Simulation summary

Task: estimate the PET-MAD-S 1.6 (machine-learned potential) result for PbCd3SeS3 in Cm.
Answer: polycrystalline transverse sound velocity 1.589 km/s and Θ_D (elastic) 177.1 K

Q: What does r²SCAN give for V3MoB4 in Pm?
A: The polycrystalline transverse sound velocity is 6.030 km/s and the Θ_D (elastic) is 939.7 K.

Q: What does MACE-MPA-0 (machine-learned potential) give for Zr4Ir4Fe3Co in P2/m?
A: The polycrystalline transverse sound velocity is 2.517 km/s and the Θ_D (elastic) is 334.3 K.

Task: estimate the PET-MAD-S 1.6 (machine-learned potential) result for Ag5AuGe2 in Amm2.
Answer: polycrystalline transverse sound velocity 1.121 km/s and Θ_D (elastic) 146.5 K

Q: What does PET-OMat-S (machine-learned potential) give for NbV3Cr2Co2 in I4mm?
A: The polycrystalline transverse sound velocity is 2.763 km/s and the Θ_D (elastic) is 395.9 K.

Task: estimate the MACE-MPA-0 (machine-learned potential) result for In2ScAg2Pd in I4/mmm (remark: doubtful: it relaxed to a cell whose proportions differ from the given one's by over 8%).
Answer: polycrystalline transverse sound velocity 1.491 km/s and Θ_D (elastic) 185.3 K

Q: What does PET-OMat-S+D3(BJ) (machine-learned potential) give for Na2ScSbSe2S2 in P2/m?
A: The polycrystalline transverse sound velocity is 2.740 km/s and the Θ_D (elastic) is 321.5 K.

Q: What does Stillinger-Weber (force field) give for ZnCdHg2S3Se in Pm?
A: The polycrystalline transverse sound velocity is 2.096 km/s and the Θ_D (elastic) is 240.7 K.

Q: What does PET-MAD-S 1.6 (machine-learned potential) give for HfZr3Pd4Cu4In4 in P-43m?
A: The polycrystalline transverse sound velocity is 2.243 km/s and the Θ_D (elastic) is 291.0 K.

Task: estimate the PET-OMat-S (machine-learned potential) result for Al10As3P5Sb2 in Pm.
Answer: polycrystalline transverse sound velocity 3.048 km/s and Θ_D (elastic) 382.9 K

Q: What does PET-OMat-S (machine-learned potential) give for Sc8Ag4LiMg2Cu in Imm2?
A: The polycrystalline transverse sound velocity is 2.330 km/s and the Θ_D (elastic) is 283.8 K.

Task: estimate the EAM (force field) result for CoNiCu5 in C2/c.
Answer: polycrystalline transverse sound velocity 2.585 km/s and Θ_D (elastic) 379.8 K

Task: estimate the MACE-MPA-0 (machine-learned potential) result for Sc6AsP2Sb3 in C2/m.
Answer: polycrystalline transverse sound velocity 3.023 km/s and Θ_D (elastic) 355.7 K

Task: estimate the r²SCAN result for AgAl3In2Se8 in P-4.
Answer: polycrystalline transverse sound velocity 1.922 km/s and Θ_D (elastic) 213.5 K

Q: What does MACE-MPA-0+D3(BJ) (machine-learned potential) give for Mg3HgO2S2 in C2?
A: The polycrystalline transverse sound velocity is 2.253 km/s and the Θ_D (elastic) is 290.9 K.

Q: What does PBEsol give for K6H4ClF in C2/m?
A: The polycrystalline transverse sound velocity is 2.492 km/s and the Θ_D (elastic) is 289.0 K.